When AlCpCl2 adsorbed on Al-terminated Al3Ta(110) is calculated with rev-vdW-DF2, the nearest-neighbour Al_ads–Ta_surf distance is 2.70 Å, the shortest bond from adsorbate Al to surface Al is 2.85 Å, the nearest-neighbour Cl_ads–Al_surf distance is 2.42 Å, the intramolecular Al–C bond length of the adsorbed species is 2.11 Å, the maximum C-C bond length within the adsorbate is 1.44 Å and the intramolecular Al–Cl bond length of the adsorbed species is 2.36 Å.
When AlEt3 adsorbed on bare θ-TaN(0001), ending in Ta (adsorbed without dissociation, 1.12/nm²) is calculated with r2SCAN+rVV10 (remark: the surface is metastable, as it has a lower form), the shortest interfacial Al-Ta bond, adsorbate Al to substrate Ta is 2.76 Å, the shortest interfacial C-Ta bond, adsorbate C to substrate Ta is 2.60 Å, the shortest interfacial H-Ta bond, adsorbate H to substrate Ta is 2.09 Å, the largest Al-C bond length change upon adsorption is 0.060 Å and the largest C-H bond length change upon adsorption is 0.053 Å.